Computed values

According to DFT-r2SCAN, paraelectric tin hypothiodiphosphate has an rms vibrational amplitude of tin along a single axis at T = 0 K of 0.052 angstrom, an rms vibrational amplitude of phosphorus along a single axis at T = 0 K of 0.049 angstrom and an rms vibrational amplitude of sulfur along a single axis at T = 0 K of 0.060 angstrom.
According to DFT-r2SCAN, Fe3ZnC (R-3m) has an rms vibrational amplitude of iron along a single axis at T = 0 K of 0.041 angstrom, an rms vibrational amplitude of zinc along a single axis at T = 0 K of 0.043 angstrom and an rms vibrational amplitude of carbon along a single axis at T = 0 K of 0.050 angstrom.
According to DFT-r2SCAN, rhombohedral CuGeAsS (R3m) has an rms vibrational amplitude of copper along a single axis at T = 0 K of 0.051 angstrom, an rms vibrational amplitude of germanium along a single axis at T = 0 K of 0.041 angstrom, an rms vibrational amplitude of arsenic along a single axis at T = 0 K of 0.041 angstrom and an rms vibrational amplitude of sulfur along a single axis at T = 0 K of 0.050 angstrom.
At the DFT-r2SCAN level, cubic RuTeSe (P213) shows an rms vibrational amplitude of ruthenium along a single axis at T = 0 K of 0.031 angstrom, an rms vibrational amplitude of tellurium along a single axis at T = 0 K of 0.030 angstrom and an rms vibrational amplitude of selenium along a single axis at T = 0 K of 0.035 angstrom.
According to r2SCAN+U, LiMnVO4 (Cmcm) has an rms vibrational amplitude of lithium along a single axis at T = 0 K of 0.090 angstrom, an rms vibrational amplitude of manganese along a single axis at T = 0 K of 0.044 angstrom, an rms vibrational amplitude of vanadium along a single axis at T = 0 K of 0.038 angstrom and an rms vibrational amplitude of oxygen along a single axis at T = 0 K of 0.059 angstrom.
At the r2SCAN+rVV10 level, tetragonal KPrTe4 (P4/nbm) shows an rms vibrational amplitude of potassium along a single axis at T = 0 K of 0.067 angstrom, an rms vibrational amplitude of praseodymium along a single axis at T = 0 K of 0.038 angstrom and an rms vibrational amplitude of tellurium along a single axis at T = 0 K of 0.042 angstrom.
According to DFT-r2SCAN, orthorhombic Fe2Ni (Cmcm) has an rms vibrational amplitude of iron along a single axis at T = 0 K of 0.040 angstrom and an rms vibrational amplitude of nickel along a single axis at T = 0 K of 0.041 angstrom.
At the DFT-r2SCAN level, monoclinic Ba2SrF8 (C2/m) shows an rms vibrational amplitude of barium along a single axis at T = 0 K of 0.038 angstrom, an rms vibrational amplitude of strontium along a single axis at T = 0 K of 0.044 angstrom and an rms vibrational amplitude of fluorine along a single axis at T = 0 K of 0.070 angstrom.